Simulation summary

Crystal & Space group & Theory & Result \\
\hline
monoclinic BaAg2Bi2 & P21/m & r²SCAN+rVV10 & Bi 6p orbital occupancy per atom 4.0; E_F-referenced center of mass of the occupied Bi 6p partial DOS -2.45 eV \\
Ca2Ni3AlAs4 & P-4m2 & r2SCAN meta-GGA & partial DOS of Ca 3d states at E_F per eV and Ca atom 0.14; partial DOS of Ni 3d states at E_F per eV and Ni atom 0.77; partial DOS of Al 3p states at E_F per eV and Al atom 0.063; partial DOS of As 4s states at E_F per eV and As atom 0.047; partial DOS of As 4p states at E_F per eV and As atom 0.37 \\
orthorhombic Sr2CrO4 & Pnma & r²SCAN+U & absolute difference between majority- and minority-spin VBM energies 2.14 eV; onset of opposite-spin states above the bottom of the conduction band 0.61 eV \\
triclinic C16H20FeLiN & P-1 & r²SCAN+rVV10 & average Bader charge of Li 0.87 e; average Bader charge of Fe 0.80 e; average Bader charge of C -0.07 e; average Bader charge of N -1.11 e; average Bader charge of H 0.02 e \\
Cs2AmO4 & I4/mmm & r2SCAN meta-GGA & first-neighbor distance r(Am–O) 1.87 Å; first-neighbor distance r(Cs–O) 3.13 Å \\
orthorhombic GaTa4Te6Se2 & Imm2 & r²SCAN+rVV10 & Ga 4s orbital occupancy per atom 1.2; occupied Ga 4s band center relative to the valence band maximum -7.61 eV; Ga 4p orbital occupancy per atom 1.9; Ta 5d orbital occupancy per atom 4.0; occupied Ta 5d band center relative to the valence band maximum -2.52 eV; Te 5s orbital occupancy per atom 1.7 \\
Pb4GeS5 & I4 & r²SCAN+rVV10 & volume per atom 25.2 Å3/atom \\
tetragonal LaY2Pd & P4/mmm & r2SCAN meta-GGA & g(E_F) 0.59 per eV per atom \\
orthorhombic SrLaCoO4 & Cmcm & r²SCAN+U & avg. Bader vol. (Sr) 15.4 Å^3; avg. Bader vol. (La) 17.8 Å^3; avg. Bader vol. (Co) 7.0 Å^3; avg. Bader vol. (O) 12.2 Å^3 \\
monoclinic InSbSe & Cm & r²SCAN+rVV10 & shear modulus 11.5 GPa; elastic modulus 29.3 GPa; Poisson's ratio (μ) 0.27; density ρ 5.21 g/cc; B 20.0 GPa; universal anisotropy factor A_U 1.6 \\
tetragonal Tl3Cr2Cl7 & I4/mmm & r²SCAN+U+rVV10 & calculated E_g 0.00 eV \\
trigonal TlScSnF6 & P3 & r2SCAN meta-GGA & first-neighbor distance r(Sc–F) 1.96 Å; first-neighbor distance r(Sn–F) 2.17 Å; first-neighbor distance r(Tl–F) 2.61 Å \\
tetragonal WZnAl2 & I4/mmm & r2SCAN meta-GGA & K_0 165 GPa \\
tetragonal Hf2Pd2Cu2InAl & P-4m2 & r2SCAN meta-GGA & elastic stiffness constant C11 235 GPa; elastic stiffness constant C12 85.5 GPa; elastic stiffness constant C13 138 GPa; elastic stiffness constant C33 181 GPa; elastic stiffness constant C44 75.5 GPa; elastic stiffness constant C66 21.9 GPa \\
hexagonal SrInSi & P63/mmc & r2SCAN meta-GGA & volume per atom 27.6 Å3/atom \\
monoclinic AgCuTiS3 & P21/m & r2SCAN meta-GGA & calculated direct gap E_g^dir 0.35 eV \\